DFT results

## Hf2ZrSnS8 (R3m)
r²SCAN results
density of states within about 0.4 eV of the Fermi level: 0.304 states/eV per atom